Computed values

Compound	Space group	Theory	Cell volume per atom [Å³ per atom]
NiAuSn4	P4/mmm	PBEsol	22.3